crystal & system & theory & remark & result \\
\hline
the reaction CCH2CH2CCCH2CHC* → CCH2CH2C* + CCH2CHC* on Ir(211) precovered with 3.7 O per nm² & 1.09 nm² cell & harmonic transition-state theory on rev-vdW-DF2 & this method missed its lab check on clean surfaces' barriers; the layer rearranges into a higher form than its reference, and a lower one may exist & decadic logarithm of the forward rate coefficient in s⁻¹ at 200 °C 3.4; decadic logarithm of the forward rate coefficient in s⁻¹ at 300 °C 5.0; decadic logarithm of the forward rate coefficient in s⁻¹ at 400 °C 6.2 \\
OH(a) → H(a) + O(a) dissociation step on the Al/Sc-terminated Al₃Sc(111) facet & - & harmonic transition-state theory on optB88-vdW//rev-vdW-DF2 & the same calculation in rev-vdW-DF2 missed its lab check on barriers & decadic logarithm of the forward rate coefficient in s⁻¹ at 200 °C 5.0; decadic logarithm of the forward rate coefficient in s⁻¹ at 300 °C 6.3; decadic logarithm of the forward rate coefficient in s⁻¹ at 400 °C 7.3; log₁₀(k_−1/s⁻¹), reverse step, per site with θ = 1 for each reacting adsorbate, T = 300 °C -4.8 \\
surface reaction Hf(NH₃)I₃(ads) → Hf(NH₂)(HI)I₂(ads) on HfN(100) with Hf/N termination & - & harmonic transition-state theory on RPBE//rev-vdW-DF2 & the program warned about an electronic state & decadic logarithm of the forward rate coefficient in s⁻¹ at 200 °C -1.4; decadic logarithm of the forward rate coefficient in s⁻¹ at 300 °C 1.2; decadic logarithm of the forward rate coefficient in s⁻¹ at 400 °C 2.9; log10(k_rev/s⁻¹) at 300 °C 7.9 \\
scission of surface-bound Ni(CO)₂ into surface-bound Ni(CO) and CO on Ni(111) & - & harmonic transition-state theory on optB88-vdW//rev-vdW-DF2 & the same calculation in rev-vdW-DF2 missed its lab check on barriers & decadic logarithm of the forward rate coefficient in s⁻¹ at 200 °C 10.5; decadic logarithm of the forward rate coefficient in s⁻¹ at 300 °C 10.8; decadic logarithm of the forward rate coefficient in s⁻¹ at 400 °C 11.1; log₁₀(k_−1/s⁻¹), reverse step, per site with θ = 1 for each reacting adsorbate, T = 300 °C 11.2 \\